crystal; symmetry; system; functional; remark; result
CsKPdH2; I4mm; (110) surface, 6.0 Å film; HSE06; -; calculated band gap 1.99 eV
Sc5As4S; I4/m; Sb substituting for As, 1 in 16; PBEsol; -; substitution energy 1.25 eV
VMn7B8; C2; close pair; r2SCAN; -; shortest distance between the two V atoms 2.618 Å
CuAgCs2O4; Amm2; (010) slab, 5.2 Å film; PBEsol+DMFT; -; calculated band gap 1.64 eV
Cd2SnO4; Pbam; Rh substituting for Cd, 1 in 8; r2SCAN; -; "lattice constant a 5.581 Å; lattice constant b 9.901 Å; lattice constant c 3.199 Å; mean distance from the doped site to its 6 nearest neighbours 2.319 Å; change in volume per atom -0.456 %"
AlNi5; Cmmm; Zn substituting for Al, 1 in 6; PBEsol; -; "lattice constant a 3.519 Å; lattice constant b 10.46 Å; lattice constant c 3.488 Å; mean distance from the doped site to its 12 nearest neighbours 2.488 Å; change in volume per atom 0.003 %"
GaAlSe3; C2/m; sheet, 2 layers; GAM; -; ionization energy 5.83 eV
ordered Sb2Se1.5Te1.5; -; Sn substituting for Sb (site 1 of 4) in a sheet, 25% Sn; r2SCAN; -; "lattice constant a 4.156 Å; lattice constant b 7.206 Å; height between the outermost atoms 7.152 Å; mean distance from the doped site to its 6 nearest neighbours 2.937 Å; change in area per atom -0.437 %"
GaIrFe6; R-3m; -; PBEsol; -; "lattice constant a 4.067 Å; lattice constant c 19.85 Å"
NbInO4; P2/c; Zn substituting for Nb, 1 in 4; DD-RSH-CAM; -; "calculated gap between filled and empty levels 0.792 eV; net spin moment of the cell 3 μB; largest spin moment on one atom 0.913 μB"
V3Al; Pm-3n; Ti substituting for Al, 1 in 8; SOGGA; doubtful; net spin moment of the cell 0.001 μB
Al8Cu3Ni3Ir2; P4mm; neutral Ir vacancy (8-fold site), 32-atom cell; r2SCAN; -; "mean outward shift of the defect site's first shell of neighbours -0.100 Å; largest shift of a host atom 0.140 Å"
Ag2ClBr; Fmm2; (110) surface, 8.1 Å film; HSE06; -; ionization energy 6.79 eV
CdGeN2; Pna21; (010) surface, 3.4 Å film; HSE06; -; ionization energy 6.17 eV
YSrSe2F; P4/nmm; (100) slab, 4.1 Å film; PBEsol; -; calculated smallest direct gap 2.024 eV
HfTi3N4; C2/m; W substituting for Ti (site 2 of 3), 1 in 18; PBEsol; -; density of states within about 0.4 eV of the Fermi level 0.393 states/eV per atom